Y6ZnTe3S2 (space group C2/m), Se substituting for S, 1 in 6 by PBEsol -> density of states within about 0.4 eV of the Fermi level 0.449 states/eV per atom